Simulation summary

| Crystal | Space group | System | Theory | Density of states within about 0.4 eV of the Fermi energy [states/eV per atom] |
|---|---|---|---|---|
| Sc6SiAs2Se3 | C2/m | neutral V_Se (site 2 of 2), 36-atom cell | BEEF-vdW | 0.386 |
| ZrCuGa | P-6m2 | - | optPBE-vdW | 0.489 |